Calculated properties

According to RPA@PBEsol//r2SCAN+rVV10, the reaction NH2(surface) + HBr(g) → Br(surface) + NH3(g) on AlN(0001) with 75% of the surface Al atoms terminated by NH2 and 25% by NH3, after replacement of 6.0 NH2/nm² with Br (simulation cell with a 1.00 nm² cross-section parallel to the surface) (remark: not checked against measurements; a rebuilt layer, which a real surface needn't reach; the polar slab has an unscreened field) has an avg. reaction energy, zero to current coverage of -0.71 eV. According to r2SCAN+rVV10, the reaction 1/2 S2(g) → S(surface) on Al(111) surface carrying 10.9 adsorbed sulfur atoms per nm², with no termination before adsorption (simulation cell with a 0.83 nm² cross-section parallel to the surface) (remark: this method missed its lab check; a rebuilt layer, which a real surface needn't reach) has an avg. reaction energy, zero to current coverage of -2.58 eV and a mean energy of reaction for raising the coverage from 7.3 per nm² to this value of -2.59 eV.